Calculated properties

Formula & Space group & System & Functional & Theoretical energy band gap [eV] \\
\hline
ordered HfSb0.5As0.25P0.25 (11-20) surface & P-3m1, No. 164 & slab thickness = 9.5 Å & HSE & 0.00 \\
Fe & - & (0001) film, about 8 Å thick & HSE & 0.00 \\
Mn2AlSi (100) surface & I4/mmm, No. 139 & slab thickness = 5.6 Å & AM05 & 0.00 \\
TiAuAl & - & (11-20) surface slab, approx. thickness 9 Å, Ga instead of the outermost Al & HSE & 0.00 \\